Calculated properties

PuOF (100) (space group P4/nmm), t_film = 3.9 Å
functional: DFT-r2SCAN
maximum local spin moment: 4.955 μB